Calculated properties

Crystal, Symmetry, Case, Theory, Remark, Result
Sc3Ir2Sn(101), P4/mmm, 9.0 Å thick, LDA, -, work function 3.88 eV
SrAuZn2Sn, I4mm, -, vdW-DF-cx, -, density of states within about 0.4 eV of the Fermi level 0.370 states/eV per atom
Sn5BiSe6(010), C2/m, 6.2 Å thick, HSE06, doubtful, work function 4.08 eV
Ge2C, I41/amd, "neutral point defect Ge_i, carbon-rich, 30 atoms/cell", vdW-DF-cx, doubtful: it includes the strain energy of another functional's geometry, formation energy 2.20 eV